DFT results

r2SCAN with spin–orbit coupling run on Hg2MnCl6 in C2/m finished: orbital magnetic moment of manganese with spins along the b axis = 0.004 μB, Mn orbital moment for magnetization along [0.21 0 1] = 0.005 μB
r2SCAN with spin–orbit coupling run on Hf2ZrMn9 in R-3m finished: local orbital moment on Hf for spin quantisation along the a axis = -0.024 μB, Hf orbital moment for magnetization along [0.50 1 −0.19] = -0.028 μB
r2SCAN with spin–orbit coupling run on MnNiPd2 in P4/mmm finished: orbital moment μ_L of Mn for spins parallel to the c axis = 0.013 μB, orbital moment μ_L of Pd for spins parallel to the c axis = 0.024 μB, local orbital moment on Mn for spin quantisation along the a axis = 0.009 μB, local orbital moment on Pd for spin quantisation along the a axis = 0.021 μB
r2SCAN with spin–orbit coupling run on 3R-CuCrO2 finished: Cr orbital moment for magnetization along [0.18 0.36 1] = -0.022 μB
r2SCAN with spin–orbit coupling run on V3Ni4Si4 in Immm finished: Ni orbital moment for magnetization along [1 0 −0.31] = 0.004 μB
r2SCAN with spin–orbit coupling run on Hf6Co5Ir in Immm finished: orbital moment μ_L of Ir for spins parallel to the c axis = 0.040 μB, local orbital moment on Ir for spin quantisation along the a axis = 0.038 μB
r2SCAN with spin–orbit coupling run on Fe2NiGa in P4/mmm finished: orbital moment μ_L of Fe for spins parallel to the c axis = 0.049 μB, local orbital moment on Fe for spin quantisation along the a axis = 0.048 μB
r2SCAN with spin–orbit coupling run on Fe2Co3Zn in Cmmm finished: orbital magnetic moment of iron with spins along the b axis = 0.050 μB, local orbital moment on Fe for spin quantisation along the a axis = 0.049 μB